Simulation summary

formula	space group	case	functional	remark	result
Al2Ga2P2AsSb	Cm	-1.5% biaxial strain in (100), no Poisson relaxation	DFT-PBEsol	-	mean nearest-neighbor separation 2.388 Å; minimum first-shell distance around As 2.394 Å; maximum distance from As to its first-shell neighbors 2.459 Å
HfZrC2	P4/mmm	-4.5% [100] uniaxial strain, lateral dimensions fixed	DFT (LDA)	-	mean nearest-neighbor separation 2.255 Å; minimum first-shell distance around Hf 2.255 Å; maximum distance from Hf to its first-shell neighbors 2.306 Å
ZrSi3O8	R3m	on the lattice of TiSi3O8	DFT-PBEsol	-	mean nearest-neighbor separation 1.609 Å; mean distance between the zirconium site and the 4 closest atoms 1.877 Å
In3AlSb4	Pm	+2% [100] uniaxial strain, lateral dimensions fixed	DFT-PBE	-	mean nearest-neighbor separation 2.812 Å; minimum first-shell distance around Al 2.735 Å; maximum distance from Al to its first-shell neighbors 2.776 Å
K5AgTe3	P-62m	with the lattice vectors of K5AgSe3	DFT-PBEsol	-	mean nearest-neighbor separation 3.024 Å; first-shell ⟨d⟩ at the Te site 2.660 Å
VCrCl6	-	sheet, -0.5% uniaxial strain in its plane, at right angles to a shortest lattice vector	DFT-PBEsol	doubtful: the cells may differ in a second way, such as a distortion that only some of them made, so their differences needn't come from the stated change	mean nearest-neighbor separation 2.323 Å; distance between the outermost atomic planes 2.705 Å; minimum first-shell distance around Cl 2.320 Å; maximum distance from Cl to its first-shell neighbors 2.366 Å; in-plane lateral strain 0.553 %
Cu2Se	Fm-3m	on the lattice of Cu2S	DFT-PBE	-	mean nearest-neighbor separation 2.417 Å; mean distance between the selenium site and the 8 closest atoms 2.417 Å
HfSnSe4	-	2D slab	DFT-PBEsol	-	mean nearest-neighbor separation 2.675 Å; distance between the outermost atomic planes 3.177 Å; lattice constant a 3.714 Å; unit cell dimension b 6.635 Å; mean distance between the hafnium site and the 6 closest atoms 2.671 Å
CuBiNF	P3m1	with the lattice vectors of CuInNF	DFT-r2SCAN	-	mean nearest-neighbor separation 2.050 Å; mean distance between the bismuth site and the 4 closest atoms 2.367 Å
NbCrSi	P-62m	+1.6% uniaxial strain along [11-20], other dimensions held	DFT-PBE	-	mean nearest-neighbor separation 2.491 Å; minimum first-shell distance around Cr 2.374 Å; maximum distance from Cr to its first-shell neighbors 2.961 Å
ZrTa3Si4	Pmm2	-	DFT-PBEsol	doubtful	mean nearest-neighbor separation 2.642 Å; unit cell dimension b 7.891 Å; lattice parameter c 4.821 Å; mean distance between the tantalum site and the 12 closest atoms 2.881 Å
Sn2Ge2P2IBr	-	2D slab, strained -1.5% along both in-plane axes	DFT-PBEsol	-	mean nearest-neighbor separation 2.602 Å; distance between the outermost atomic planes 9.277 Å; minimum first-shell distance around P 2.385 Å; maximum distance from P to its first-shell neighbors 2.704 Å